DFT results

compound  space group  system  functional  energy of formation [eV per atom]  measured
PdMnK2F6  P4/m, no. 83  -  r2SCAN+U  -2.59  -
Pt3BaGe  P4/nmm, no. 129  -  r2SCAN  -0.71  -
GaCuMn2Ba2P4  P-4m2, no. 115  -  r2SCAN  -0.88  -
ordered Mg0.5Zn0.5Po  I-42d, no. 122  -  r2SCANh  -0.61  -
Ti6HCl12  R-3  -  r2SCAN+rVV10  -1.79  -
MoRe3Al4  P4mm  -  PBE  -0.30  -
BeMnTi  Cmcm, no. 63  -  r2SCAN+rVV10  -0.14  -
Rb4TeBr2  R-3m, no. 166  -  r2SCAN  -1.59  -
AuNa5As2  P6_3/mmc, no. 194  -  r2SCAN  -0.57  -
CrNiKF6  F-43m, no. 216  -  PBE  -2.38  -
BiCaBa  P6_3/mmc, no. 194  -  r2SCAN  -0.82  -
NbHfLaO6  P312, no. 149  -  PBE  -3.20  -
MgCu2-type Pt2Ba  -  -  r2SCAN  -0.86  -
Ag5Fe3Ga2S10  Pm  -  r2SCAN  -0.50  -
Cr5CoS8  P-1, no. 2  -  r2SCAN  -0.96  -
TiMoBe4  F-43m  -  r2SCAN  -0.25  -
AlCu6K6F21  R-3, no. 148  -  r2SCAN  -2.55  -
ZnPdGd2  Fm-3m, no. 225  -  PBE  -0.58  -
PtTl2S2  Pbam, no. 55  -  r2SCAN+rVV10  -0.45  -
RhNiKF6  F-43m, no. 216  -  r2SCAN+U  -2.25  -
RaSiN2  Cmce, no. 64  -  r2SCAN  -1.26  -
LaPtGa  Pnma  no spin  r2SCAN  -1.12  -
Bi3O2NBr2  Imm2, no. 44  -  r2SCAN+rVV10  -0.62  -
Ta2RuS4  Pnnm, no. 58  -  r2SCAN  -1.02  -
Mg2ZnN2  I4/mmm  -  PBE  -0.45  -
VCoB  Pnma  -  r2SCAN  -0.51  -
rubidium fluosilicate (Rb2SiF6)  Fm-3m, no. 225  -  r2SCAN  -3.42  formation enthalpy = -2838 kJ/mol (single crystal, 298 K)
D019 Co3V  -  -  PBE  -0.17  -
Mg2PuSi2  I4/mmm, no. 139  -  PBE  -0.26  -
rubidium nickel trichloride (RbNiCl3)  Pm-3m, no. 221  -  r2SCAN+U  -1.50  -
ordered YSe0.5S0.5  R-3m, no. 166  -  PBE  -1.92  -
PtIrTmSi2  P4/nmm, no. 129  -  PBE  -1.08  -